{"compound": "Mo2SbS2", "space_group": "P2_1/m", "method": "r2SCAN", "absorption of a small sphere in water (400 to 700 nm) [μm²/μm³]": 6.9, "absorption of a small sphere in water (700 to 1350 nm) [μm²/μm³]": 4.5}
{"compound": "La2NiPtSi4", "space_group": "Amm2", "method": "r2SCAN", "absorption of a small sphere in water (400 to 700 nm) [μm²/μm³]": 19, "absorption of a small sphere in water (700 to 1350 nm) [μm²/μm³]": 5.5}
{"compound": "Ti2AsSe2", "space_group": "R-3m", "method": "r2SCAN+rVV10", "absorption of a small sphere in water (400 to 700 nm) [μm²/μm³]": 12, "absorption of a small sphere in water (700 to 1350 nm) [μm²/μm³]": 7.9}
{"compound": "Hf2MnFe", "space_group": "P4/mmm", "method": "r2SCAN", "absorption of a small sphere in water (400 to 700 nm) [μm²/μm³]": 16, "absorption of a small sphere in water (700 to 1350 nm) [μm²/μm³]": 8.8}
{"compound": "Ca2NiIrSn4", "space_group": "Amm2", "method": "r2SCAN", "absorption of a small sphere in water (400 to 700 nm) [μm²/μm³]": 16, "absorption of a small sphere in water (700 to 1350 nm) [μm²/μm³]": 6.8}
{"compound": "Y2Al", "space_group": "Cmcm", "method": "r2SCAN", "absorption of a small sphere in water (400 to 700 nm) [μm²/μm³]": 15, "absorption of a small sphere in water (700 to 1350 nm) [μm²/μm³]": 5.1}
{"compound": "Hf3Pd2N", "space_group": "Cmmm", "method": "r2SCAN", "absorption of a small sphere in water (400 to 700 nm) [μm²/μm³]": 16, "absorption of a small sphere in water (700 to 1350 nm) [μm²/μm³]": 5.7}
{"compound": "Hf6RuTe2", "space_group": "P-62m", "method": "r2SCAN", "absorption of a small sphere in water (400 to 700 nm) [μm²/μm³]": 13, "absorption of a small sphere in water (700 to 1350 nm) [μm²/μm³]": 4.0}
{"compound": "La4YS5", "space_group": "I4/m", "method": "r2SCAN", "absorption of a small sphere in water (400 to 700 nm) [μm²/μm³]": 50, "absorption of a small sphere in water (700 to 1350 nm) [μm²/μm³]": 8.7}
{"compound": "La4IrS3", "space_group": "Cmmm", "method": "r2SCAN+rVV10", "absorption of a small sphere in water (400 to 700 nm) [μm²/μm³]": 12, "absorption of a small sphere in water (700 to 1350 nm) [μm²/μm³]": 14}
{"compound": "LaNiPdZn", "space_group": "R3m", "method": "r2SCAN", "absorption of a small sphere in water (400 to 700 nm) [μm²/μm³]": 19, "absorption of a small sphere in water (700 to 1350 nm) [μm²/μm³]": 5.6}
{"compound": "Sr2YSe3", "space_group": "P-3m1", "method": "r2SCAN+rVV10", "absorption of a small sphere in water (400 to 700 nm) [μm²/μm³]": 4.7, "absorption of a small sphere in water (700 to 1350 nm) [μm²/μm³]": 27}
{"compound": "Ta4CuSi", "space_group": "I422", "method": "r2SCAN", "absorption of a small sphere in water (400 to 700 nm) [μm²/μm³]": 12, "absorption of a small sphere in water (700 to 1350 nm) [μm²/μm³]": 4.6}
{"compound": "Hf2Ni2Sn", "space_group": "P4/mbm", "method": "r2SCAN", "absorption of a small sphere in water (400 to 700 nm) [μm²/μm³]": 13, "absorption of a small sphere in water (700 to 1350 nm) [μm²/μm³]": 3.9}
{"compound": "Y5Si2Sb2", "space_group": "Cmce", "method": "r2SCAN+rVV10", "absorption of a small sphere in water (400 to 700 nm) [μm²/μm³]": 15, "absorption of a small sphere in water (700 to 1350 nm) [μm²/μm³]": 5.7}
{"compound": "Sc4RhAl3", "space_group": "P4/mmm", "method": "r2SCAN", "absorption of a small sphere in water (400 to 700 nm) [μm²/μm³]": 15, "absorption of a small sphere in water (700 to 1350 nm) [μm²/μm³]": 3.7}
{"compound": "Ti10In3Sb3", "space_group": "P-62m", "method": "r2SCAN", "absorption of a small sphere in water (400 to 700 nm) [μm²/μm³]": 18, "absorption of a small sphere in water (700 to 1350 nm) [μm²/μm³]": 4.5}
{"compound": "TaRhPd2", "space_group": "P4/mmm", "method": "r2SCAN", "absorption of a small sphere in water (400 to 700 nm) [μm²/μm³]": 6.5, "absorption of a small sphere in water (700 to 1350 nm) [μm²/μm³]": 1.8}
{"compound": "Ba2Ca2Sb2F", "space_group": "I4/mmm", "method": "r2SCAN+rVV10", "absorption of a small sphere in water (400 to 700 nm) [μm²/μm³]": 8.2, "absorption of a small sphere in water (700 to 1350 nm) [μm²/μm³]": 3.5}
{"compound": "CaLa4Al2", "space_group": "R-3m", "method": "r2SCAN", "absorption of a small sphere in water (400 to 700 nm) [μm²/μm³]": 18, "absorption of a small sphere in water (700 to 1350 nm) [μm²/μm³]": 4.7}
{"compound": "Zr2MnFe3", "space_group": "P63/mmc", "method": "r2SCAN", "absorption of a small sphere in water (400 to 700 nm) [μm²/μm³]": 12, "absorption of a small sphere in water (700 to 1350 nm) [μm²/μm³]": 3.8}
{"compound": "Ca2AuGe3", "space_group": "Fmmm", "method": "r2SCAN", "absorption of a small sphere in water (400 to 700 nm) [μm²/μm³]": 11, "absorption of a small sphere in water (700 to 1350 nm) [μm²/μm³]": 7.0}
{"compound": "NiTeSe2", "space_group": "R-3m", "method": "r2SCAN", "absorption of a small sphere in water (400 to 700 nm) [μm²/μm³]": 26, "absorption of a small sphere in water (700 to 1350 nm) [μm²/μm³]": 5.0}
{"compound": "Zr8Sn2C3N3", "space_group": "P-3m1", "method": "r2SCAN", "absorption of a small sphere in water (400 to 700 nm) [μm²/μm³]": 17, "absorption of a small sphere in water (700 to 1350 nm) [μm²/μm³]": 4.9}